Calculated properties

[optB86b-vdW on r²SCAN geometries] RuSi [Pm-3m], vacancy-mediated platinum diffusion, substituting for Si, as a complex with a vacant Si site (remark: not checked against measurements; an upper bound; activation energies built on it missed their lab check): migration barrier in all three dimensions = 2.42 eV, E_saddle,max (solute hops) − E_min (solute–vacancy pair) = 1.39 eV
[optB86b-vdW on r²SCAN geometries] W [Im-3m], vacancy-mediated potassium diffusion, substituting for W, as a complex with a vacant W site (remark: not checked against measurements): migration barrier in all three dimensions = 2.25 eV, E_saddle,max (solute hops) − E_min (solute–vacancy pair) = 0.03 eV, Eb(solute–vacancy), with Eb > 0 for attraction = 1.05 eV
[r2SCAN] NbSi₂ [P6₂22], vacancy-mediated platinum diffusion, substituting for Si, as a complex with a vacant Si site (remark: not checked against measurements; activation energies built on it missed their lab check): migration energy along [001] = 1.09 eV, upper-bound activation energy for migration in three dimensions = 1.17 eV, E_saddle,max (solute hops) − E_min (solute–vacancy pair) = 0.84 eV
[PBEsol on r²SCAN geometries] Al₃Ni₂ [P-3m1], vacancy-mediated rhenium diffusion, substituting for Ni, as a complex with a vacant Ni site (remark: not checked against measurements; activation energies built on it missed their lab check): migration barrier within the (001) plane = 2.55 eV, upper-bound activation energy for migration in three dimensions = 2.76 eV, E_saddle,max (solute hops) − E_min (solute–vacancy pair) = 2.55 eV
[RPBE on r²SCAN geometries] TiSi₂ [Cmcm], vacancy-mediated chromium diffusion, Ti-site substitution plus Ti vacancy, a < c < b cell convention (remark: not checked against measurements; an upper bound; activation energies built on it missed their lab check): migration energy along [001] = 4.38 eV, upper bound on the migration barrier within the (010) plane = 4.84 eV, upper-bound activation energy for migration in three dimensions = 5.90 eV, E_saddle,max (solute hops) − E_min (solute–vacancy pair) = 3.02 eV
[RPBE on r²SCAN geometries] RuTi [Pm-3m], Ca migration by the vacancy mechanism, starting from Ca on Ru's site and a vacancy of Ru, whose lowest pair has Ca moved to Ti's site (remark: not checked against measurements; a structure wasn't relaxed in its final electronic state; an upper bound; activation energies built on it missed their lab check): migration barrier in all three dimensions = 3.89 eV, E_saddle,max (solute hops) − E_min (solute–vacancy pair) = 1.25 eV
[PBEsol] diffusion of the pair of substitutional Mg and a vacancy on Al sites in bulk L12 Al3Sc (remark: not checked against measurements): diffusion barrier = 1.02 eV
[optB86b-vdW on r²SCAN geometries] ZrC [Fm-3m], Sn migration by the vacancy mechanism, on Zr's site, paired with a vacancy of Zr (remark: not checked against measurements; a lower path may be missing; activation energies built on it missed their lab check): migration barrier in all three dimensions = 5.62 eV, E_saddle,max (solute hops) − E_min (solute–vacancy pair) = 3.76 eV